Calculated properties

At the DD-r2SCAN level, Fe substituting for Al in wurtzite aluminium nitride in P6<sub>3</sub>mc, no. 186 (ground-state structure at each charge state q) (remark: not checked against measurements) shows an algebraically smallest eigenvalue of P<sub>ij</sub>, the elastic dipole tensor, in the 0 charge state (positive if the crystal expands) of 3.6 eV, a second-largest principal component of the elastic dipole tensor for charge state 0 (positive if the defect expands the lattice) of 4.1 eV and a P<sub>1</sub> in the 0 charge state (elastic dipole principal values ordered P<sub>1</sub> ≥ P<sub>2</sub> ≥ P<sub>3</sub>, positive for dilatation of the crystal) of 4.1 eV.
According to DD-r2SCAN, the O interstitial complexed with a substitutional Zn atom in diamond cubic elemental silicon in Fd-3m, no. 227 (ground-state structure at each charge state q) (remark: the pair may not be bound) has a min eig(P<sub>ij</sub>), elastic dipole tensor, q = -2, E<sub>F</sub> − E<sub>VBM</sub> = 0 (positive for expansion) of 2.8 eV, an intermediate principal double-force moment of the defect (elastic dipole, positive = expansive), charge -2, Fermi level at the top of the valence band of 3.0 eV and an elastic dipole tensor, max. principal value (q = -2, E<sub>F</sub> at VBM, > 0 for expansion) of 16.6 eV.